{"formula": "Cl₄HgZn", "case": "isolated sheet, uniaxial strain of +1.5% in the sheet plane, transverse to the shortest primitive vector", "xc": "HSE06@PBE", "computed Eg^dir [eV]": 3.857}
{"formula": "vacancy-ordered double perovskite Cl₆Rb₂Te", "case": "(001) in-plane biaxial strain of -3.6%, no out-of-plane cell relaxation", "xc": "AM05", "computed Eg^dir [eV]": 2.588}
{"formula": "monoclinic AlN₂Sc", "sg": "C2/m, No. 12", "case": "(010) in-plane biaxial strain of +1.6%, no out-of-plane cell relaxation", "xc": "B3LYP", "computed Eg^dir [eV]": 3.316}
{"formula": "hexagonal AsBaLi", "sg": "P6̄m2, No. 187", "case": "(0001) in-plane biaxial strain of +1.2%", "xc": "RPBE", "computed Eg^dir [eV]": 0.699}